Calculated properties

Q: What does r²SCAN+rVV10 give for one P atom on free-standing pristine monolayer 1H-MoS2 (remark: r2SCAN+rVV10 missed the one such barrier measured; the atom probably desorbs more easily than it passes)?
A: The energy barrier for passing through the sheet from the landing site is 3.15 eV.

Q: What does r²SCAN+rVV10 give for single In atom on freestanding pristine monolayer InSe (remark: not checked against measurements; may not be converged)?
A: The energy barrier for passing through the monolayer from the landing site is 1.59 eV.

Task: estimate the r²SCAN+rVV10 result for single Zr atom on freestanding 1T-HfS2 monolayer with one S vacancy in the top S layer (remark: not checked against measurements; may not be converged; from below, a trap on the path costs more to leave).
Answer: energy barrier for penetration through the sheet from above, measured from the landing site 2.48 eV and through-sheet diffusion barrier from below, starting at the landing site 2.84 eV

Task: estimate the RPBE on r²SCAN+rVV10 geometries result for single Sc atom on free-standing graphene with a six-atom vacancy (one ring removed) whose 6 edge atoms are each terminated by one F (remark: not checked against measurements; a trap on the path costs more to leave; leaving the opening costs more).
Answer: energy barrier for passing through the monolayer from the landing site 0.23 eV

Task: estimate the RPBE-D3(0) on r²SCAN+rVV10 geometries result for one Se atom on free-standing monolayer h-BN with a four-atom hole (one B and its three neighbours) (remark: r2SCAN+rVV10 missed the one such barrier measured; bonds of the sheet break open; only between two bound sites, not for getting free; leaving the opening costs more; partly strain, at r2SCAN+rVV10's lattice constant).
Answer: energy barrier for passing through the sheet from the landing site 1.35 eV

Q: What does HSE06+rVV10 on r²SCAN+rVV10 geometries give for one Sr atom on free-standing monolayer 1H-MoSe2 with a vacancy of one Mo and all its six Se neighbours (remark: not checked against measurements; the empty opening is metastable; leaving the opening costs more)?
A: The energy barrier for passing through the monolayer from the landing site is 0.32 eV.

Q: What does HSE06-D3(BJ) on r²SCAN+rVV10 geometries give for one C atom on free-standing graphene with a divacancy whose 4 rim atoms are replaced by N and O in turn (remark: r2SCAN+rVV10 missed the one such barrier measured; only between two bound sites, not for getting free; assumes that the spin changes freely; leaving the opening costs more; changing places with one of the sheet's atoms may be far easier; partly strain, at r2SCAN+rVV10's lattice constant)?
A: The energy barrier for passing through the sheet from the landing site is 1.02 eV.

Task: estimate the HSE06+rVV10 on r²SCAN+rVV10 geometries result for one W atom on free-standing monolayer 1H-MoS2 with one S vacancy in the upper face, at 6% biaxial tension (remark: not checked against measurements; assumes that the spin changes freely).
Answer: energy barrier for penetration through the sheet from above, measured from the landing site 0.80 eV and through-sheet diffusion barrier from below, starting at the landing site 0.80 eV

Task: estimate the r²SCAN+rVV10 result for one Hf atom on free-standing monolayer 1T-TiS2 with one S vacancy in the upper face (remark: not checked against measurements; the atom pulls one of the sheet's from its place; a trap on the path costs more to leave; from below, a trap on the path costs more to leave).
Answer: energy barrier for penetration through the sheet from above, measured from the landing site 0.89 eV and through-sheet diffusion barrier from below, starting at the landing site 0.86 eV

Task: estimate the HSE06+rVV10 on r²SCAN+rVV10 geometries result for one Cs atom on free-standing single-layer 1T-PtSe2 with one Pt atom removed (remark: not checked against measurements).
Answer: energy barrier for penetration through the sheet from above, measured from the landing site 2.33 eV and through-sheet diffusion barrier from below, starting at the landing site 2.58 eV

Q: What does RPBE on r²SCAN+rVV10 geometries give for single K atom on unsupported 1H-phase MoSe2 monolayer with a Mo vacancy and three of the Se atoms bonded to it also missing, cut from the upper face (remark: not checked against measurements)?
A: The energy barrier for penetration through the sheet from above, measured from the landing site is 2.62 eV and the through-sheet diffusion barrier from below, starting at the landing site is 2.46 eV.

Task: estimate the r²SCAN+rVV10 result for one Nb atom on free-standing pristine monolayer 1T-HfSe2 (remark: not checked against measurements; may not be converged).
Answer: energy barrier for passing through the monolayer from the landing site 2.21 eV

Q: What does r²SCAN+rVV10 give for one Sc atom on free-standing monolayer 1H-WS2 with a vacancy of one W and all its six S neighbours (remark: not checked against measurements; the empty opening is metastable; assumes that the spin changes freely; leaving the opening costs more)?
A: The energy barrier for passing through the monolayer from the landing site is 0.22 eV.

Task: estimate the r²SCAN+rVV10 result for one Pb atom on free-standing monolayer 1H-WS2 with two neighbouring S vacancies in the upper face (remark: not checked against measurements; assumes that the spin changes freely).
Answer: energy barrier for penetration through the sheet from above, measured from the landing site 7.08 eV and through-sheet diffusion barrier from below, starting at the landing site 5.41 eV

Q: What does r²SCAN+rVV10 give for one Nb atom on free-standing monolayer 1H-WSe2 with two neighbouring empty Se columns (remark: not checked against measurements; leaving the opening costs more)?
A: The energy barrier for passing through the monolayer from the landing site is 1.34 eV.

Q: What does RPBE on r²SCAN+rVV10 geometries give for one Cr atom on free-standing pristine monolayer 1H-WSe2, at 4% biaxial tension (remark: not checked against measurements; the top is a crossing of two electronic states)?
A: The energy barrier for passing through the monolayer from the landing site is 0.55 eV and the ΔE‡ for passage through the sheet from the most stable site is 1.03 eV.